Calculated properties

HSE06 gives Ca3Al (No. 187) a bulk modulus K of 21 GPa.
PBEsol gives Hf4Nb4InSn (Cmmm) a bulk modulus K of 135 GPa.
PET-MAD-S 1.6 (machine-learned potential) predicts that YInTe2 (No. 38) has a bulk modulus K of 46 GPa.
r2SCAN gives A15 Nb3Bi a bulk modulus K of 169 GPa.
PET-OMAD-S (machine-learned potential) predicts that Sc3InO (No. 221) has a bulk modulus K of 100 GPa.
PBEsol predicts that HfIr2In (No. 123) has a bulk modulus K of 220 GPa.
PBEsol gives MgTi2Sn (No. 123) a bulk modulus K of 98 GPa.
HSE06 predicts that Ca2CdWO6 (No. 146) has a bulk modulus K of 111 GPa.
HISS+SOC gives Ag2UO4 (No. 139) a bulk modulus K of 102 GPa.
PBEsol predicts that Mg3Pd4Zn2 (No. 164) has a bulk modulus K of 112 GPa.
Stillinger-Weber (force field) predicts that ordered Cd0.75Zn0.25Te (No. 160) has a bulk modulus K of 46 GPa.
PET-OMat-S (machine-learned potential) predicts that TiRh2Al3 (P4/mmm) has a bulk modulus K of 147 GPa.
PBEsol gives Hf4AuGaN2 (No. 187) a bulk modulus K of 179 GPa.
PBEsol predicts that Li2AcBS4 (No. 121) has a bulk modulus K of 68 GPa.
PBEsol predicts that Ta2WVC2 (No. 6) has a bulk modulus K of 274 GPa.
Stillinger-Weber (force field) gives Hg4SSe2Te (No. 156) a bulk modulus K of 51 GPa.
PBEsol gives LaPdAs2 (No. 166) a bulk modulus K of 98 GPa.
PBEsol predicts that In4NAs2P (No. 156) has a bulk modulus K of 66 GPa.
PBEsol predicts that ScCuNiSn (F-43m) has a bulk modulus K of 130 GPa.
PBEsol predicts that CdSc3Ag2 (No. 123) has a bulk modulus K of 86 GPa.
HSE06 gives RhPt2Zn (P4/mmm) a bulk modulus K of 233 GPa.
PET-OMat-S (machine-learned potential) predicts that K4SiCN4 (No. 12) has a bulk modulus K of 26 GPa.
PBEsol predicts that LuPdAs (No. 62) has a bulk modulus K of 127 GPa.
PET-OMAD-S (machine-learned potential) gives ScMo2B4 (No. 71) a bulk modulus K of 243 GPa.